DFT results

| Formula | Space group | Case | Theory | Remark | Result |
|---|---|---|---|---|---|
| zinc-blende ZnSe | - | Ge atom occupying a Zn lattice site, zero net charge | HSE06 | from a small supercell, whose images affect the defect strongly | on-site force constant of Ge (in any direction) 6.5 eV/Å² |
| V_Si close to the interface between nitrided SiO<sub>2</sub> and the polar faces of 4H-SiC | - | 6.4 Å into the 4H-SiC from interface 2, the C face, (000-1), of 4H-SiC against nitrided SiO2, at a site bonded to 4 C | HSE06 | one site in one model; the defect moves or rebonds away from this site; this method missed its lab check | isotropic C-13 hyperfine coupling of the atom with the most spin (charge state +1) 159.9 MHz |
| hydroxylated monoclinic HfO2(-111), with 2.3 terminal OH and 2.3 bridging OH per nm² | - | reaction O-SiH2(NEt2)* + H2O → O-SiH2(OH)* + HNEt2 (co-reactant's ligand exchange; following O-H* + SiH2(NEt2)2 → O-SiH2(NEt2)* + HNEt2; the grafted Si is bonded to one O of the surface), 1.31 nm² cell | r2SCAN+rVV10 | not checked against measurements; the by-product is still bonded | reaction energy (from the separated reactants to the adsorbed products, before desorption) -0.62 eV; desorption energy of the gaseous product 0.17 eV |
| amorphous SiO2 with 4.1 OH per nm² | - | band of the symmetric C-H stretch of CH2 bonded to C and O (mixed with the symmetric C-H stretch of CH3 bonded to C; one mode per cell) at the reacting site after the step O-H* + SiMe3(OEt) → O-SiMe2(OEt)* + CH4, 1.5 nm² cell | rev-vdW-DF2 | not checked against measurements; one small patch, and a learned potential made the glass; the product may have lower forms | infrared intensity (per cell, field normal to the surface) 0.0 km/mol |
| amorphous In-Ga oxide (In:Ga = 1:2) | - | O atom (bonded to 1 In and 2 Ga; 2.79 Å from the defect) at interstitial H (charge -1; as H on metal; nearest metals Ga at 1.7 Å, In at 1.9 Å, Ga at 3.1 Å, Ga at 3.2 Å and In at 3.2 Å) | HSE06 on r2SCAN geometries | such values missed their lab check; a learned potential made the glass; usually not the lowest form at this charge; includes a lasting rearrangement of the glass | quadrupole coupling C_Q of ¹⁷O 5.89 MHz |
| amorphous Ga-Zn oxide (Ga:Zn = 1:1) | - | Zn atom (with a share of the trapped electrons; neighbours O at 1.95, 2.09 and 2.14 Å; H at 2.18 Å; nearest metal Ga at 2.47 Å; 2.08 Å from the defect) at an O vacancy holding one H (charge -1; as H on metal; the missing O was bonded to 2 Ga and 1 Zn; nearest metals Ga at 1.9 Å, Zn at 2.1 Å, Ga at 2.6 Å, Zn at 3.0 Å and Zn at 3.1 Å) | HSE06 ΔSCF on r2SCAN geometries | not checked against measurements; a learned potential made the glass; metals trap two of the electrons; without the cell's charged background, about 0.2 eV higher per unit of positive charge | core-level Zn 2p binding-energy shift (relative to its element's mean in the defect-free film) -0.09 eV |
| amorphous In-Ga-Zn oxide (In:Ga:Zn = 1:3:2) | - | Ga atom (neighbours O at 1.82, 1.84 and 1.86 Å; H at 1.60 Å; nearest metal Zn at 2.99 Å; 1.6 Å from the defect) at an O vacancy with one H 2.2 Å away (charge -1; as H on metal; the missing O was bonded to 3 Ga; the metals nearest to the vacant site are Ga at 1.6 Å, Ga at 1.6 Å, Ga at 2.5 Å, Ga at 3.2 Å and Ga at 3.3 Å) | HSE06 on r2SCAN geometries | such values missed their lab check; a learned potential made the glass; metals trap two of the electrons, and in HSE06 such forms are almost never as stable as charge +1; the sign means little, as η is near 1 | quadrupole coupling C_Q of ⁷¹Ga 9.1 MHz; field-gradient asymmetry η 0.96 |
| pristine GaN(10-10) | - | O atom (bonded to O, and to N of the surface) of intact adsorbed O3, coverage 1.01 × 10¹⁴ cm⁻² | r2SCAN+rVV10 | at best metastable, as a reacted form is lower | bond length O-O 1.49 Å; bond length O-N (to the surface) 1.44 Å; height above the adsorbate-free surface's top heavy atom 1.3 Å |
| HfSiO4 | I41/amd | F on O's site next to P on Si's site, charge +1, spin 1/2, about Cs symmetry, nucleus: F with 2 Hf at 2.08 to 2.22 Å and 1 O at 2.38 Å, part of the defect, 2.62 Å from the atom with the most spin | PBEsol on HSE06 geometries | this charge is never the stable one | net spin on the atom (in its Voronoi cell) 0.001 electrons |
| NiCl<sub>2</sub>(10-14) | - | top Ni atom (originally bonded to 5 Cl) carrying 2 NH2 (the surface has 2 Cl fewer), surface area of 1.44 nm² per cell | r2SCAN+rVV10 | - | Bader charge of the Ni atom 1.12 e; total Bader charge of the ligands -0.91 e; outward displacement of the Ni atom -0.03 Å; length of the Ni atom's shortest bond to the surface 2.34 Å; number of the Ni atom's remaining bonds to the surface 3 |
| copper dialuminide | #140 | Mn atom occupying a Cu lattice site, modelled in a 96-site supercell of the θ phase | r²SCAN | - | Bader charge of Mn -1.84 e; shortest Mn-Cu distance 2.42 Å; displacement of Mn off the lattice site 0.00 Å; coordination number of Mn 10; relaxation volume 2.9 Å³; lowest principal value of the elastic dipole tensor 1.9 eV |
| clean TiN(100) slab | - | band of the Mo-O stretch of O bonded to Mo and Ti (mixed with the Ti-O stretch of O bonded to Mo and Ti; the lower in wavenumber of 2 such; one mode per cell) at the reacting site after the step MoO2Cl2 → MoO2Cl* + Cl*, in-plane cell area of 1.2 nm² | r2SCAN+rVV10 | such values missed their lab check in r2SCAN+rVV10; the product may have lower forms | harmonic wavenumber 704 cm-1 |
| 4H-SiC | P63mc | Al on Si's site next to Be on Si's site, 4H polytype, charge -1, spin 1, on the hexagonal site of Si and the hexagonal site of Si, about C1 symmetry, nucleus: C with 3 Si at 1.86 to 1.88 Å and 1 Be at 1.90 Å, 3.2 Å from the atom with the most spin | r2SCAN on HSE06 geometries | the ground state is unsure; in a test radical the isotropic part was over 25% off the all-electron value | isotropic ¹³C hyperfine coupling a 31.9 MHz; axial ¹³C hyperfine coupling b (A∥ = a + 2b) 10.8 MHz |
| a-InGaZnO (In:Ga:Zn = 2:1:3) | - | O atom (bonded to 2 In and 2 Zn; 3.25 Å from the defect) at an O vacancy (charge +2; the missing O was bonded to 1 In, 1 Ga and 2 Zn; nearest metals Zn at 2.2 Å, Ga at 2.3 Å, Zn at 2.4 Å, In at 2.6 Å and Zn at 3.4 Å) | HSE06 on r2SCAN geometries | such values missed their lab check; a learned potential made the glass | quadrupole coupling C_Q of ¹⁷O -2.60 MHz |
| cubic Y2O3 | Ia-3 | Mn on Y's site, charge +1, spin 3/2, on the Y site with 6 O at a mean 2.28 Å, about S6 symmetry, nucleus: Y with 6 O at 2.24 to 2.37 Å, 3.44 Å from the atom with the most spin, mean of 6 alike | r2SCAN on HSE06 geometries | - | net spin on the atom (in its Voronoi cell) 0.003 electrons |
| MoO<sub>2</sub>(C5H7O2)2 on the Mo(321) surface precovered with 5.4 Si per nm² | - | 1.67 nm² cell, acac: acetylacetonate | RPBE//rev-vdW-DF2 | the same calculation in rev-vdW-DF2 missed its lab check on clean surfaces; an adsorbed state may be short-lived; the clean surface was searched harder than the layer; it binds differently on the clean surface | change in adsorption energy from the clean surface (positive if weaker) 2.30 eV |
| bare Ta(110) | - | ordered monolayer of the phosphonic acid C11H25O3P (R-PO(OH)2 → RPO3H* + ½ H2, R = undecyl), 5.21 molecules per nm², 2 per cell | rev-vdW-DF2 | not checked against measurements | reaction energy per molecule (from the uncoated surface and the gas, negative if favourable) -3.82 eV; reaction energy per area (from the uncoated surface and the gas, negative if favourable) -19.9 eV/nm²; work function of the uncoated surface 5.02 eV |
| individual cobalt adatom on a two-monolayer pseudomorphic rhodium film on Cu(111) | - | - | transition-state theory on r2SCAN+rVV10 | not checked against measurements; probably depends on the cell's size; the slab's magnetism may be an artefact; the added element's arrangement is assumed | rate per path of hopping in the second easiest direction (25 °C) 1100 s⁻¹; rate per path of hopping in the second easiest direction (100 °C) 83000 s⁻¹; rate per path of hopping in the second easiest direction (250 °C) 1.2e+07 s⁻¹; rate per path of hopping in the second easiest direction (400 °C) 1.9e+08 s⁻¹ |
| non-crystalline Ga-Zn oxide of metal composition Ga:Zn = 5:1 | - | metal atom (of those within 4 Å) whose 1s level changes most at an O vacancy (charge +2) | r²SCAN | such values missed their lab check; a learned potential made the glass; most sites include a lasting rearrangement of the glass | size of the quadrupole coupling C_Q of ⁶⁷Zn (mean over 7 sites where that is Zn) 29.9 MHz; size of the quadrupole coupling C_Q of ⁶⁷Zn (lowest of 7 sites where that is Zn) 17.4 MHz; size of the quadrupole coupling C_Q of ⁶⁷Zn (highest of 7 sites where that is Zn) 45.8 MHz; scatter (1σ) of the size of the quadrupole coupling C_Q of ⁶⁷Zn (over 7 sites where that is Zn) 12.9 MHz |
| a-InGaZnO (In:Ga:Zn = 2:1:1) | - | O atom (of a hydroxyl; neighbours Zn at 2.00 Å (which has 4 O), In at 2.26 Å (5 O), In at 2.40 Å (5 O); H at 0.983 Å; 0.98 Å from the defect) at interstitial H (charge +1; as a hydroxyl; nearest metals Zn at 2.6 Å, In at 2.7 Å, In at 3.0 Å, In at 3.0 Å and In at 3.0 Å) | r²SCAN | such values missed their lab check; a learned potential made the glass; includes a lasting rearrangement of the glass | quadrupole coupling C_Q of ¹⁷O -5.35 MHz; field-gradient asymmetry η 0.18 |
| a-InGaZnO (In:Ga:Zn = 10:1:1) | - | In atom (bonded to 5 O; 3.86 Å from the defect) at an O vacancy holding two H (charge 0; as two H on metals; the missing O was bonded to 2 Ga and 1 Zn; nearest metals Ga at 1.6 Å, Ga at 2.1 Å, Zn at 2.1 Å, Ga at 3.2 Å and In at 3.5 Å) | LAK on r2SCAN geometries | such values missed their lab check, which had only other elements; a learned potential made the glass; includes a lasting rearrangement of the glass | quadrupole coupling C_Q of ¹¹⁵In -230 MHz |
| regular Al atom (as a self-trapping site) near the interface of amorphous Al2O3 on amorphous InGa3Zn2O8 | - | d = 1.9 Å from interface 2 into a-Al<sub>2</sub>O<sub>3</sub>, local coordination 4 × O | r²SCAN | one site in one model; shallow levels aren't counted | stable charge across the gap of amorphous InGa3Zn2O8 0.00 e |
| intermediate in the aqueous cleavage of the Si-O bond of Si(OH)3-OB(OH)3⁻ (a cluster model of borosilicate glass) by HO2⁻ (keeping its O-O bond) | - | 3 further explicit waters, etchant at 1 mol/L, associative path; at this point: adduct | ωB97M-V/SMD//B3LYP-D4 | continuum solvation is poor at so high a charge | Si-O Wiberg bond order (bond to the leaving group) 0.69; intrinsic atomic orbital charge on the central Si 1.84 e; intrinsic atomic orbital charge on the leaving O -0.91 e |
| formation of CH<sub>3</sub>Si(CH<sub>3</sub>)<sub>2</sub>GeH<sub>3</sub> from SiH(CH<sub>3</sub>)<sub>3</sub> and GeH<sub>2</sub> via gas-phase insertion | - | - | transition-state theory with Eckart tunneling on r2SCAN-D4//ωB97X-D3(BJ) | the same calculation in ωB97M-V missed its lab check on rates; a lower saddle may exist; overstated, as the saddle lies below the reactants; may be far slower at low pressure | log10 of the rate constant in cm³ molecule⁻¹ s⁻¹ (100 °C, high-pressure limit) -9.4; log10 of the rate constant in cm³ molecule⁻¹ s⁻¹ (200 °C, high-pressure limit) -9.4; log10 of the rate constant in cm³ molecule⁻¹ s⁻¹ (300 °C, high-pressure limit) -9.4; log10 of the rate constant in cm³ molecule⁻¹ s⁻¹ (400 °C, high-pressure limit) -9.5 |